Formula & System & Method & Remark & min. Mo-Mo bond distance [angstrom] & Largest bond length d(Mo–Mo) [angstrom] & Substrate–adsorbate bond distance d(Mo–Si) [angstrom] \\
\hline
bare Mo(110) & surface Mo atom (bonded to 10 Mo, and to Si of the adsorbate; level with the adsorbate-free surface's top heavy atom) beside reacted SiF4 (split into F3Si (on Mo) and F (on Mo)), coverage 0.89 per nm² & r2SCAN+rVV10 & other products may be lower & 2.68 & 3.13 & 2.48 \\